Computed values

According to DFT (r2SCAN), Li substituting for Sc in ScAlO3 perovskite in Pnma (1 in 8) has a substitution energy of 8.83 eV.